With r2SCAN with HSE06 band edges, we obtain for the point defect Hᵢ in BaSn₂O₃ (barium tin oxide) (space group C2/c) (under the most favorable growth conditions for the defect) a formation energy in the +1 charge state with the Fermi level at the valence band maximum of 0.18 eV. With r2SCAN with HSE06 band edges, we obtain for the point defect Oᵢ in Zr₅Ti₇O₂₄ (zirconium titanium oxide) (space group Pc) (under the most favorable growth conditions for the defect) a formation energy in the +4 charge state with the Fermi level at the valence band maximum of -0.92 eV, a formation energy in the +3 charge state with the Fermi level at the valence band maximum of -0.32 eV and a formation energy in the +2 charge state with the Fermi level at the valence band maximum of 0.34 eV. With r2SCAN with HSE06 band edges, we obtain for the point defect La_Ba in BaO₉Te₄ (space group C2/c) (under the most favorable growth conditions for the defect) a formation energy in the +1 charge state with the Fermi level at the valence band maximum of -1.52 eV, a formation energy in the 0 charge state with the Fermi level at the valence band maximum of 1.95 eV and a formation energy in the -1 charge state with the Fermi level at the valence band maximum of 4.73 eV. Calculations on the point defect Si_Al in AgCd₂AlO₄ (silver cadmium aluminum oxide) (space group I4̄2m) (at the chemical potentials of the host's decomposition phases) with r2SCAN with HSE06 band edges (remark: further charges may be stable; Its formation energy is below zero at every Fermi level, so either the crystal takes up this defect in bulk, or a competing phase that would limit it isn't listed) yield a formation energy in the 0 charge state with the Fermi level at the valence band maximum of -0.13 eV.